When Ag5Al3 [C2/m, No. 12] is calculated with DFT-r2SCAN, the avg. imaginary dielectric constant from band-to-band transitions (800–2500 nm) is 41.3, the mean absorption cross section per unit volume of a small sphere in water at wavelengths from 700 to 1350 nm is 3.28 μm² per μm³ and the mean absorption cross section per unit volume of a small sphere in water at wavelengths from 400 to 700 nm is 12.7 μm² per μm³. When AlTa3 [Cmcm, No. 63] is calculated with DFT-r2SCAN, the avg. imaginary dielectric constant from band-to-band transitions (800–2500 nm) is 46.7, the mean absorption cross section per unit volume of a small sphere in water at wavelengths from 700 to 1350 nm is 3.7 μm² per μm³ and the mean absorption cross section per unit volume of a small sphere in water at wavelengths from 400 to 700 nm is 11.7 μm² per μm³. When Hf2Si [I4/mcm] is calculated with DFT-r2SCAN, the avg. imaginary dielectric constant from band-to-band transitions (800–2500 nm) is 26.3, the mean absorption cross section per unit volume of a small sphere in water at wavelengths from 700 to 1350 nm is 5.2 μm² per μm³ and the mean absorption cross section per unit volume of a small sphere in water at wavelengths from 400 to 700 nm is 13.2 μm² per μm³. When LiSnSr3 [Cmcm, No. 63] is calculated with r2SCAN+rVV10, the avg. imaginary dielectric constant from band-to-band transitions (800–2500 nm) is 19.4, the mean absorption cross section per unit volume of a small sphere in water at wavelengths from 700 to 1350 nm is 8.3 μm² per μm³ and the mean absorption cross section per unit volume of a small sphere in water at wavelengths from 400 to 700 nm is 26.6 μm² per μm³. When In5Te3 [Cmcm, No. 63] is calculated with r2SCAN+rVV10, the avg. imaginary dielectric constant from band-to-band transitions (800–2500 nm) is 27.1, the mean absorption cross section per unit volume of a small sphere in water at wavelengths from 700 to 1350 nm is 2.86 μm² per μm³ and the mean absorption cross section per unit volume of a small sphere in water at wavelengths from 400 to 700 nm is 9.4 μm² per μm³. We ran DFT-r2SCAN on ZrTi2N [P63/mmc] and found that its avg. imaginary dielectric constant from band-to-band transitions (800–2500 nm) is 37.8, its mean absorption cross section per unit volume of a small sphere in water at wavelengths from 700 to 1350 nm is 5.06 μm² per μm³ and its mean absorption cross section per unit volume of a small sphere in water at wavelengths from 400 to 700 nm is 12.7 μm² per μm³. We ran DFT-r2SCAN on CuSc3 [Pnma, No. 62] and found that its avg. imaginary dielectric constant from band-to-band transitions (800–2500 nm) is 31.5, its mean absorption cross section per unit volume of a small sphere in water at wavelengths from 700 to 1350 nm is 4.6 μm² per μm³ and its mean absorption cross section per unit volume of a small sphere in water at wavelengths from 400 to 700 nm is 18.6 μm² per μm³. We ran DFT-r2SCAN on AuGaZr [P-6m2, No. 187] and found that its avg. imaginary dielectric constant from band-to-band transitions (800–2500 nm) is 18.3, its mean absorption cross section per unit volume of a small sphere in water at wavelengths from 700 to 1350 nm is 3.4 μm² per μm³ and its mean absorption cross section per unit volume of a small sphere in water at wavelengths from 400 to 700 nm is 12.0 μm² per μm³. We ran DFT-r2SCAN on TiZn2 Laves phase and found that its avg. imaginary dielectric constant from band-to-band transitions (800–2500 nm) is 37.2, its mean absorption cross section per unit volume of a small sphere in water at wavelengths from 700 to 1350 nm is 4.8 μm² per μm³ and its mean absorption cross section per unit volume of a small sphere in water at wavelengths from 400 to 700 nm is 18.4 μm² per μm³. We ran DFT-r2SCAN on ZrTa2N4 [C2/m] and found that its avg. imaginary dielectric constant from band-to-band transitions (800–2500 nm) is 16.8, its mean absorption cross section per unit volume of a small sphere in water at wavelengths from 700 to 1350 nm is 11.8 μm² per μm³ and its mean absorption cross section per unit volume of a small sphere in water at wavelengths from 400 to 700 nm is 24.4 μm² per μm³. We ran DFT-r2SCAN on Ti5Sn3O [P63/mcm] and found that its avg. imaginary dielectric constant from band-to-band transitions (800–2500 nm) is 29.5, its mean absorption cross section per unit volume of a small sphere in water at wavelengths from 700 to 1350 nm is 5.4 μm² per μm³ and its mean absorption cross section per unit volume of a small sphere in water at wavelengths from 400 to 700 nm is 15.2 μm² per μm³. When Hf6C5 [C2/m] is calculated with r2SCAN+rVV10, the avg. imaginary dielectric constant from band-to-band transitions (800–2500 nm) is 16.0, the mean absorption cross section per unit volume of a small sphere in water at wavelengths from 700 to 1350 nm is 7.2 μm² per μm³ and the mean absorption cross section per unit volume of a small sphere in water at wavelengths from 400 to 700 nm is 14.3 μm² per μm³. We ran DFT-r2SCAN on epsilon-Fe2N-type divanadium carbide and found that its avg. imaginary dielectric constant from band-to-band transitions (800–2500 nm) is 39.3, its mean absorption cross section per unit volume of a small sphere in water at wavelengths from 700 to 1350 nm is 4.1 μm² per μm³ and its mean absorption cross section per unit volume of a small sphere in water at wavelengths from 400 to 700 nm is 11.6 μm² per μm³. When GaGePt [Pnma, No. 62] is calculated with DFT-r2SCAN, the avg. imaginary dielectric constant from band-to-band transitions (800–2500 nm) is 48.8, the mean absorption cross section per unit volume of a small sphere in water at wavelengths from 700 to 1350 nm is 3.5 μm² per μm³ and the mean absorption cross section per unit volume of a small sphere in water at wavelengths from 400 to 700 nm is 14.2 μm² per μm³. We ran DFT-r2SCAN on Sb3Sc4Se [Cmmm, No. 65] and found that its avg. imaginary dielectric constant from band-to-band transitions (800–2500 nm) is 8.7, its mean absorption cross section per unit volume of a small sphere in water at wavelengths from 700 to 1350 nm is 6.5 μm² per μm³ and its mean absorption cross section per unit volume of a small sphere in water at wavelengths from 400 to 700 nm is 13.3 μm² per μm³. When SmPtGe2 [Immm] is calculated with DFT-r2SCAN, the avg. imaginary dielectric constant from band-to-band transitions (800–2500 nm) is 23.3, the mean absorption cross section per unit volume of a small sphere in water at wavelengths from 700 to 1350 nm is 6.0 μm² per μm³ and the mean absorption cross section per unit volume of a small sphere in water at wavelengths from 400 to 700 nm is 12.3 μm² per μm³. When VCu [P4/nmm] is calculated with DFT-r2SCAN, the avg. imaginary dielectric constant from band-to-band transitions (800–2500 nm) is 35.0, the mean absorption cross section per unit volume of a small sphere in water at wavelengths from 700 to 1350 nm is 3.26 μm² per μm³ and the mean absorption cross section per unit volume of a small sphere in water at wavelengths from 400 to 700 nm is 11.1 μm² per μm³. When Mg2Pd5Sn [Pbam] is calculated with DFT-r2SCAN, the avg. imaginary dielectric constant from band-to-band transitions (800–2500 nm) is 46.6, the mean absorption cross section per unit volume of a small sphere in water at wavelengths from 700 to 1350 nm is 3.3 μm² per μm³ and the mean absorption cross section per unit volume of a small sphere in water at wavelengths from 400 to 700 nm is 19.6 μm² per μm³. When Nb2W3 [I4/mmm, No. 139] is calculated with r2SCAN+rVV10, the avg. imaginary dielectric constant from band-to-band transitions (800–2500 nm) is 33.8, the mean absorption cross section per unit volume of a small sphere in water at wavelengths from 700 to 1350 nm is 4.3 μm² per μm³ and the mean absorption cross section per unit volume of a small sphere in water at wavelengths from 400 to 700 nm is 11.4 μm² per μm³. We ran DFT-r2SCAN on AuPd2Zr2 [Cmcm, No. 63] and found that its avg. imaginary dielectric constant from band-to-band transitions (800–2500 nm) is 33.1, its mean absorption cross section per unit volume of a small sphere in water at wavelengths from 700 to 1350 nm is 7.4 μm² per μm³ and its mean absorption cross section per unit volume of a small sphere in water at wavelengths from 400 to 700 nm is 13.4 μm² per μm³. When PdRhSn [Pnma, No. 62] is calculated with DFT-r2SCAN, the avg. imaginary dielectric constant from band-to-band transitions (800–2500 nm) is 35.4, the mean absorption cross section per unit volume of a small sphere in water at wavelengths from 700 to 1350 nm is 5.0 μm² per μm³ and the mean absorption cross section per unit volume of a small sphere in water at wavelengths from 400 to 700 nm is 20.1 μm² per μm³. We ran DFT-r2SCAN on CO5Ti4 [C2/m, No. 12] and found that its avg. imaginary dielectric constant from band-to-band transitions (800–2500 nm) is 8.6, its mean absorption cross section per unit volume of a small sphere in water at wavelengths from 700 to 1350 nm is 16.2 μm² per μm³ and its mean absorption cross section per unit volume of a small sphere in water at wavelengths from 400 to 700 nm is 12.2 μm² per μm³. When CaMgAl [Cmcm] is calculated with DFT-r2SCAN, the avg. imaginary dielectric constant from band-to-band transitions (800–2500 nm) is 42.5, the mean absorption cross section per unit volume of a small sphere in water at wavelengths from 700 to 1350 nm is 3.9 μm² per μm³ and the mean absorption cross section per unit volume of a small sphere in water at wavelengths from 400 to 700 nm is 21.0 μm² per μm³. When Ga6Sc5Zr5 [Amm2, No. 38] is calculated with DFT-r2SCAN, the avg. imaginary dielectric constant from band-to-band transitions (800–2500 nm) is 32.8, the mean absorption cross section per unit volume of a small sphere in water at wavelengths from 700 to 1350 nm is 4.4 μm² per μm³ and the mean absorption cross section per unit volume of a small sphere in water at wavelengths from 400 to 700 nm is 18.6 μm² per μm³. We ran DFT-r2SCAN on Co2Si3 [P-3m1] and found that its avg. imaginary dielectric constant from band-to-band transitions (800–2500 nm) is 18.2, its mean absorption cross section per unit volume of a small sphere in water at wavelengths from 700 to 1350 nm is 5.0 μm² per μm³ and its mean absorption cross section per unit volume of a small sphere in water at wavelengths from 400 to 700 nm is 11.2 μm² per μm³. When Ni3Si [Pm-3m] is calculated with r2SCAN+rVV10, the avg. imaginary dielectric constant from band-to-band transitions (800–2500 nm) is 52.2, the mean absorption cross section per unit volume of a small sphere in water at wavelengths from 700 to 1350 nm is 2.16 μm² per μm³ and the mean absorption cross section per unit volume of a small sphere in water at wavelengths from 400 to 700 nm is 15.7 μm² per μm³. We ran r2SCAN+rVV10 on CuNb2Te4 [Pm, No. 6] and found that its avg. imaginary dielectric constant from band-to-band transitions (800–2500 nm) is 17.0, its mean absorption cross section per unit volume of a small sphere in water at wavelengths from 700 to 1350 nm is 6.7 μm² per μm³ and its mean absorption cross section per unit volume of a small sphere in water at wavelengths from 400 to 700 nm is 9.9 μm² per μm³. We ran DFT-r2SCAN on Ni6Pr12Zn [Im-3, No. 204] and found that its avg. imaginary dielectric constant from band-to-band transitions (800–2500 nm) is 49.6, its mean absorption cross section per unit volume of a small sphere in water at wavelengths from 700 to 1350 nm is 4.6 μm² per μm³ and its mean absorption cross section per unit volume of a small sphere in water at wavelengths from 400 to 700 nm is 16.3 μm² per μm³. We ran DFT-r2SCAN on D024 Ni3Ti and found that its avg. imaginary dielectric constant from band-to-band transitions (800–2500 nm) is 35.8, its mean absorption cross section per unit volume of a small sphere in water at wavelengths from 700 to 1350 nm is 2.0 μm² per μm³ and its mean absorption cross section per unit volume of a small sphere in water at wavelengths from 400 to 700 nm is 7.0 μm² per μm³. We ran DFT-r2SCAN on Cu3PtSr4 [Pmm2, No. 25] and found that its avg. imaginary dielectric constant from band-to-band transitions (800–2500 nm) is 20.4, its mean absorption cross section per unit volume of a small sphere in water at wavelengths from 700 to 1350 nm is 8.9 μm² per μm³ and its mean absorption cross section per unit volume of a small sphere in water at wavelengths from 400 to 700 nm is 30.3 μm² per μm³. When B6Fe22W [F-43m, No. 216] is calculated with DFT-r2SCAN, the avg. imaginary dielectric constant from band-to-band transitions (800–2500 nm) is 46.5, the mean absorption cross section per unit volume of a small sphere in water at wavelengths from 700 to 1350 nm is 3.8 μm² per μm³ and the mean absorption cross section per unit volume of a small sphere in water at wavelengths from 400 to 700 nm is 12.9 μm² per μm³. When Co4Fe5Ge [C2/m, No. 12] is calculated with DFT-r2SCAN, the avg. imaginary dielectric constant from band-to-band transitions (800–2500 nm) is 38.5, the mean absorption cross section per unit volume of a small sphere in water at wavelengths from 700 to 1350 nm is 5.0 μm² per μm³ and the mean absorption cross section per unit volume of a small sphere in water at wavelengths from 400 to 700 nm is 13.7 μm² per μm³.